Simulation summary

According to GGA-PBEsol, Na2InAlS4 (#82) (constrained to the Na2InAlSe4 lattice) has a mean distance to the nearest neighbour of 2.502 Å and a mean distance from the S site to its 4 nearest neighbours of 2.702 Å.
At the r²SCAN level, Sn4CGe3 (P3m1) (+5.4% shear strain between [0001] and [1-100]) shows a mean distance to the nearest neighbour of 2.447 Å, a shortest distance from Ge to its first shell of neighbours of 2.493 Å and a longest distance from Ge to its first shell of neighbours of 2.670 Å.
According to r²SCAN, Ba2SrCu3As3 (#155) (uniaxial ε_[11-20] = +1%, ε⊥ = 0) has a mean distance to the nearest neighbour of 2.755 Å, a shortest distance from As to its first shell of neighbours of 2.448 Å and a longest distance from As to its first shell of neighbours of 2.511 Å.
According to r²SCAN, Mn5CoNi (#160) ((0001)-plane biaxial strain: +2%, cell clamped out of plane) has a mean distance to the nearest neighbour of 2.439 Å, a shortest distance from Co to its first shell of neighbours of 2.418 Å and a longest distance from Co to its first shell of neighbours of 2.505 Å.
At the HSE level, rhombohedral perovskite KNbO3 (under +1.5% shear between [11-20] and [1-100]) shows a mean distance to the nearest neighbour of 2.044 Å, a shortest distance from K to its first shell of neighbours of 2.735 Å and a longest distance from K to its first shell of neighbours of 2.945 Å.
According to r²SCAN+D3(BJ), C16H4Cl4N4 (#2) ((001)-plane biaxial strain: +1%, cell clamped out of plane) has a mean distance to the nearest neighbour of 1.319 Å, a shortest distance from N to its first shell of neighbours of 1.293 Å and a longest distance from N to its first shell of neighbours of 1.383 Å.
According to r²SCAN, NiSi (#59) (under +3.38% shear between [001] and [010]) has a mean distance to the nearest neighbour of 2.333 Å, a shortest distance from Si to its first shell of neighbours of 2.333 Å and a longest distance from Si to its first shell of neighbours of 2.390 Å.
According to r²SCAN, Ti3Pt2NiSi3 (P3m1) (+2% uniaxial strain along [11-20], other dimensions held) has a mean distance to the nearest neighbour of 2.465 Å, a shortest distance from Ni to its first shell of neighbours of 2.386 Å and a longest distance from Ni to its first shell of neighbours of 2.510 Å.